Calculated properties

crystal; space group; functional; net moment [μB/atom]
CuThSi; P63/mmc, no. 194; r²SCAN; 0.2
AlGaSc2O6; P-6m2, no. 187; r²SCAN+rVV10; 0.0